{"formula": "monoclinic Al7Ag2Y3", "sg": "C2/m", "case": "aluminum-site nickel (Ni_Al) (6-fold site), 1 of 21 replaced", "xc": "HSE06 hybrid DFT", "average DOS within approximately ±0.4 eV of the Fermi level [states/eV per atom]": 0.365}
{"formula": "Ta2Mo2S5Se3", "sg": "P3m1", "xc": "rVV10", "average DOS within approximately ±0.4 eV of the Fermi level [states/eV per atom]": 0.388}
{"formula": "orthorhombic Pt4Ru4Mo4WTa3", "sg": "Immm", "xc": "r2SCAN meta-GGA", "average DOS within approximately ±0.4 eV of the Fermi level [states/eV per atom]": 0.663, "WMoRuPt–TaMoRuPt mixing energy (Pmmm endmembers as reference) [meV/atom]": -5.240}
{"formula": "cubic PdSe2", "sg": "Pa-3", "xc": "optB88-vdW", "average DOS within approximately ±0.4 eV of the Fermi level [states/eV per atom]": 0.579}
{"formula": "cubic Co4FeHf", "sg": "F-43m", "case": "neutral hydrogen interstitial defect (H_i), 24-atom simulation cell", "xc": "HSE06 hybrid DFT", "remark": "doubtful: the cells may be in different spin or electronic states, so their differences needn't come from the stated change", "average DOS within approximately ±0.4 eV of the Fermi level [states/eV per atom]": 0.326, "spin polarization ratio near the Fermi energy [%]": -8.76, "net spin magnetic moment per cell [Bohr magnetons]": 39.56}
{"formula": "trigonal In2CAt2", "sg": "P-3m1", "xc": "r2SCAN+D3(BJ)", "average DOS within approximately ±0.4 eV of the Fermi level [states/eV per atom]": 0.312}
{"formula": "La2Pd4GaAl3", "sg": "C222", "case": "K substituting for La, 1 in 6", "xc": "DFT (PBEsol)", "remark": "doubtful: the cells may differ in a second way, such as a distortion that only some of them made, so their differences needn't come from the stated change", "average DOS within approximately ±0.4 eV of the Fermi level [states/eV per atom]": 0.642}
{"formula": "Ti3Au4", "sg": "I4/mmm", "xc": "DFT (PBEsol)", "average DOS within approximately ±0.4 eV of the Fermi level [states/eV per atom]": 0.651, "spin polarization ratio near the Fermi energy [%]": 6.73, "largest on-site spin moment [Bohr magnetons]": 0.226}